compound  space group  system  theory  remark  mean electron mass [electron masses]
MgCr2O4  I41/amd, #141  -  DFT-PBEsol  -  0.92
Mg2Cd2ZnHgTe6  C2, #5  (100) plane strained biaxially by +1%  PBE+D3(BJ)  -  0.07
ZnSn3O4  P4mm, #99  at 1.5 gigapascals  rVV10  -  0.57
Sr2BiTaO6  Pmm2, #25  -  DFT-PBEsol  doubtful  2.23
Mg2CdZnO4  P4mm  -  DFT-PBE  -  0.24
TiSn2S4Se2  P-3m1, #164  +1.6% biaxial strain parallel to (0001), zero out-of-plane strain  PBE+D3(BJ)  doubtful: the gap is so narrow that the bands may be inverted  0.46
AlN  -  sheet  DFT-PBEsol  -  0.50
HfSi3O8  C2, #5  -  DFT-PBEsol  -  0.62
NaScTe2  I4/mcm  -  DFT-PBEsol  -  0.62
K3NaS2O8  P-3m1  -1.2% biaxial strain in the (10-10) plane  optB88-vdW  -  0.51
YSi2NbO8  I-4, #82  -  DFT-PBEsol  doubtful: the k-points may have missed a band edge, or a crossing of bands  5.16
Au2BiInO4  P-3m1  -  DFT-r2SCAN  -  0.47
W2Mo2STe7  Cm, #8  -  rev-vdW-DF2  -  0.58
tetragonal BiOCl  -  -  PBE+D3(BJ)  -  0.38
YSc2AlN4  P2, #3  -  DFT-PBE  -  0.38
NbVO5  Cm, #8  -  DFT-r2SCAN  -  1.47